Q: What does r2SCAN give for Pd8CuBi2 [C2/m]?
A: The permittivity at 633 nm (ε1) is -7.3 and the permittivity at 633 nm (ε2) is 18.

Q: What does r2SCAN give for cerium dialuminide [Fd-3m]?
A: The permittivity at 633 nm (ε1) is 1.1 and the permittivity at 633 nm (ε2) is 21.

Q: What does r2SCAN give for Pt5Ge [C2/m]?
A: The permittivity at 633 nm (ε1) is -11 and the permittivity at 633 nm (ε2) is 28.

Q: What does r2SCAN give for Hf2GaGe [P21/m]?
A: The permittivity at 633 nm (ε1) is 7.5 and the permittivity at 633 nm (ε2) is 19.